Computed values

- CsZn₄P₃ (P4/mmm), at T = 300 K: DFT (r2SCAN) lattice thermal conductivity along the a axis 2.6 W/mK, b-direction phonon thermal conductivity k$_{ph}$ 2.6 W/mK, κ$_{lat}$ (c axis) 1.1 W/mK
- triclinic TmWO$_4$Cl (P-1, triclinic), at 600 K: DFT (r2SCAN) lattice thermal conductivity along the a axis 1.3 W/mK, b-direction phonon thermal conductivity k$_{ph}$ 1.5 W/mK, κ$_{lat}$ (c axis) 1.4 W/mK
- monoclinic RbEu$_2$F$_8$ (C2/m, monoclinic), at 300 K: DFT (r2SCAN) (remark: metallic, and in good metals electrons carry most of the heat; the lattice part leaves out scattering by electrons, so may be too high) lattice thermal conductivity along the a axis 2.4 W/mK, b-direction phonon thermal conductivity k$_{ph}$ 1.6 W/mK, κ$_{lat}$ (c axis) 2.4 W/mK
- rhombohedral TiVF$_6$ (R-3, rhombohedral), at 600 K: r2SCAN+U lattice thermal conductivity along the a axis 2.9 W/mK, b-direction phonon thermal conductivity k$_{ph}$ 2.9 W/mK, κ$_{lat}$ (c axis) 3.8 W/mK
- Sr4SbNTe (Cmcm), at 600 K: r2SCAN+rVV10 lattice heat conductivity 1.0 W/mK, κ$_L$ (isotopically pure) 1.0 W/mK, lattice thermal conductivity at a grain size of 100 nm 0.86 W/mK, lattice thermal diffusivity 0.77 mm²/s, heat capacity at constant volume (C$_v$) 1.32 MJ/(m³ K), C$_v$-weighted anharmonic phonon linewidth as % of frequency 6.8
- YTiSbO6 (P312), at 600 K: DFT (r2SCAN) lattice heat conductivity 4.3 W/mK, κ$_L$ (isotopically pure) 4.3 W/mK, lattice thermal conductivity at a grain size of 100 nm 3.3 W/mK, lattice thermal diffusivity 1.4 mm²/s, heat capacity at constant volume (C$_v$) 3.05 MJ/(m³ K), C$_v$-weighted anharmonic phonon linewidth as % of frequency 3.8
- 6H-ZnS (P6$_3$mc, hexagonal), at 600 K: DFT (r2SCAN) lattice thermal conductivity along the a axis 13 W/mK, b-direction phonon thermal conductivity k$_{ph}$ 13 W/mK, κ$_{lat}$ (c axis) 12 W/mK
- AcCl3 (P63/m), at 300 K: r2SCAN+rVV10 lattice heat conductivity 2.7 W/mK, κ$_L$ (isotopically pure) 2.7 W/mK, lattice thermal conductivity at a grain size of 100 nm 1.8 W/mK, lattice thermal diffusivity 1.9 mm²/s, heat capacity at constant volume (C$_v$) 1.38 MJ/(m³ K), C$_v$-weighted anharmonic phonon linewidth as % of frequency 2.0